{"compound": "transition state in the aqueous oxidation of the Ge-Ge bond of GeH2(GeH3)-GeH3 (a cluster model of germanium) by HO2⁻", "system": "no further explicit waters, etchant at 1 mol/L, one-step oxidation; at this point: 2 Ge-O bonds form, Ge-Ge breaks and O-O breaks", "method": "B3LYP-D4/C-PCM", "Ge-Ge bond distance (bond to the leaving group) [angstrom]": 2.669, "modulus of the imaginary frequency ω_i [cm⁻¹]": 401, "length of the forming Ge–O bond [angstrom]": 2.537, "∠(forming bond, bond to LG) [°]": 44}
{"compound": "intermediate in the aqueous oxidation of the Ge-Ge bond of Ge(GeH3)2(OH)-GeH3 (a cluster model of germanium) by H2O2 with NH3", "system": "3 further explicit waters, etchant at 1 mol/L, its parts already together, multistep oxidation; at this point: adduct", "method": "B3LYP-D4/C-PCM", "Ge-Ge bond distance (bond to the leaving group) [angstrom]": 2.447}
{"compound": "first transition state in the aqueous cleavage of the Ge-Ge bond of Ge(OGeH3)(GeH3)2-GeH3 (a cluster model of germanium under its native oxide) by HF2⁻", "system": "3 further explicit waters, etchant at 1 mol/L, direct path with no adduct; at this point: Ge-F forms and Ge-Ge breaks", "method": "B3LYP-D4/C-PCM", "Ge-Ge bond distance (bond to the leaving group) [angstrom]": 3.610, "modulus of the imaginary frequency ω_i [cm⁻¹]": 35, "length of the forming Ge–F bond [angstrom]": 1.864, "∠(forming bond, bond to LG) [°]": 168}
{"compound": "third transition state in the aqueous cleavage of the Ge-Ge bond of GeH(GeH3)(OH)-GeH3 (a cluster model of germanium) by OH⁻ with N(CH3)4⁺", "system": "3 further explicit waters, etchant at 1 mol/L, its parts already together, associative path; at this point: H transfer", "method": "B3LYP-D4/C-PCM", "Ge-Ge bond distance (bond to the leaving group) [angstrom]": 4.189, "modulus of the imaginary frequency ω_i [cm⁻¹]": 1394}
{"compound": "second transition state in the aqueous oxidation of the Ge-Ge bond of Ge(GeH3)2(OH)-GeH3 (a cluster model of germanium) by H2O2 with F⁻", "system": "3 further explicit waters, etchant at 1 mol/L, its parts already together, multistep oxidation; at this point: Ge-O forms, Ge-Ge breaks, O-O breaks and H transfer", "method": "B3LYP-D4/C-PCM", "Ge-Ge bond distance (bond to the leaving group) [angstrom]": 2.618, "modulus of the imaginary frequency ω_i [cm⁻¹]": 474}
{"compound": "second transition state in the aqueous cleavage of the Ge-Ge bond of GeH2(GeH3)-GeH3 (a cluster model of germanium) by F⁻", "system": "1 further explicit water, etchant at 1 mol/L, direct path with no adduct; at this point: Ge-O forms and H transfer", "method": "B3LYP-D4/C-PCM", "Ge-Ge bond distance (bond to the leaving group) [angstrom]": 4.227, "modulus of the imaginary frequency ω_i [cm⁻¹]": 1393, "length of the forming Ge–O bond [angstrom]": 2.122, "∠(forming bond, bond to LG) [°]": 45}
{"compound": "intermediate in the aqueous cleavage of the Ge-Ge bond of GeH2(OH)-GeH3 (a cluster model of germanium) by water (helped by H3PO4)", "system": "3 further explicit waters, etchant at 1 mol/L, direct path with no adduct; at this point: with the bond broken and a new group on the center", "method": "B3LYP-D4/C-PCM", "Ge-Ge bond distance (bond to the leaving group) [angstrom]": 4.169}
{"compound": "first intermediate in the aqueous cleavage of the Ge-Ge bond of Ge(GeH3)(OH)2-GeH3 (a cluster model of germanium) by F⁻", "system": "2 further explicit waters, etchant at 1 mol/L, associative path; at this point: adduct", "method": "B3LYP-D4/C-PCM", "Ge-Ge bond distance (bond to the leaving group) [angstrom]": 2.439, "germanium–fluorine distance in the new bond [angstrom]": 2.053, "angle θ between the newly formed bond and the bond to the leaving group (LG) [°]": 86}